Computed values

one-shot HSE06 on r²SCAN+rVV10 orbitals and geometries gives a free-standing HfO₂ slab (parent phase: polar orthorhombic Pca21, orientation: (111), cation layers: 5) (polar axis c, with 1 × (OH⁻ added on the positive face and H⁺ added on the negative face) per 45 Å² cell) (remark: not checked against measurements; sensitive to the arrangement of H; the k-mesh can miss a band edge) an electron affinity from the bulk CBM at the positive polar surface of 1.53 eV and a χ (bulk CBM, P⁻ surface) of 1.04 eV.

one-shot HSE06 on r²SCAN+rVV10 orbitals and geometries predicts that an unsupported 6-cation-layer ZrO₂ (100) slab cleaved from the monoclinic P21/c phase (with 1 × (O added as a peroxide) on each face per 28 Å² cell) (remark: not checked against measurements; the k-mesh can miss a band edge) has an E_vac − E_CBM(bulk) averaged over both faces of 3.30 eV.

HSE06 on r²SCAN+rVV10 geometries predicts that an unsupported 6-cation-layer Hf₀.₅Zr₀.₅O₂ (001) slab cleaved from the monoclinic P21/c phase (Hf and Zr in alternate planes, with 2 × (O added as a peroxide) on each face per 27 Å² cell) (remark: not checked against measurements; the k-mesh can miss a band edge) has a depth of the bulk conduction band minimum below the higher of the two surface vacuum levels of 4.25 eV and an electron affinity χ of the lower-E_vac face, referenced to the bulk conduction band minimum of 4.22 eV.